Simulation summary

When the reaction SiCH3* → CH3* + Si* on Si-terminated TiSi(210) (axes b < c < a) is calculated with harmonic transition-state theory on r2SCAN+rVV10//rev-vdW-DF2 (remark: the same calculation in rev-vdW-DF2 missed its lab check on barriers), the log₁₀ of the forward rate constant k$_f$ (s⁻¹) at 200 °C is 3.1, the log₁₀ of the forward rate constant k$_f$ (s⁻¹) at 300 °C is 5.0, the log₁₀ of the forward rate constant k$_f$ (s⁻¹) at 400 °C is 6.3 and the log10 of the reverse rate constant in s⁻¹ at 300 °C, per site at unit coverages is 7.3. We ran harmonic transition-state theory on optB88-vdW//rev-vdW-DF2 on the reaction Ni(EtCp)* + H* → Ni* + EtCpH* on Si-terminated NiSi2(111) (EtCpH: 1-ethylcyclopentadiene) (remark: the same calculation in rev-vdW-DF2 missed its lab check on barriers; the path may rise further; only an estimate, as no saddle converged) and found that its log10(k$_f$/s⁻¹) at 200 °C, per site at unit coverages is -0.4, its log10(k$_f$/s⁻¹) at 300 °C, per site at unit coverages is 2.0, its log10(k$_f$/s⁻¹) at 400 °C, per site at unit coverages is 3.7 and its log10 of the reverse rate constant in s⁻¹ at 300 °C, per site at unit coverages is 4.6. We ran harmonic transition-state theory on optB88-vdW//rev-vdW-DF2 on the splitting of surface-bound SiH$_4$ into surface-bound SiH$_3$ and one hydrogen adatom on the Si termination of C54-TiSi$_2$(111) precovered with CH$_3$CH(CH$_3$)O at an areal density of 4.4 nm⁻² (1.36 nm² cell) (remark: the same calculation in rev-vdW-DF2 missed its lab check on clean surfaces' barriers; the surface itself rearranges; the layer rearranges into a lower form than its reference; an adsorbed state may be short-lived; it may split as it lands; the layer has a lower arrangement that the search missed; counts from the reactant's rearranged layer; the top may be too high, as its layer is in a higher form than the reactant's; the search may have missed a lower arrangement of the layer) and found that its log₁₀ of the forward rate constant k$_f$ (s⁻¹) at 200 °C is 1.4, its log₁₀ of the forward rate constant k$_f$ (s⁻¹) at 300 °C is 2.8 and its log₁₀ of the forward rate constant k$_f$ (s⁻¹) at 400 °C is 3.8. We ran harmonic transition-state theory on rev-vdW-DF2 on the reaction AlCpCl* → AlCl* + (Cp)* on Al/Ir-terminated IrAl(110) (remark: this method missed its lab check on barriers) and found that its log₁₀ of the forward rate constant k$_f$ (s⁻¹) at 200 °C is 8.7, its log₁₀ of the forward rate constant k$_f$ (s⁻¹) at 300 °C is 9.6, its log₁₀ of the forward rate constant k$_f$ (s⁻¹) at 400 °C is 10.2 and its log10 of the reverse rate constant in s⁻¹ at 300 °C, per site at unit coverages is 10.6.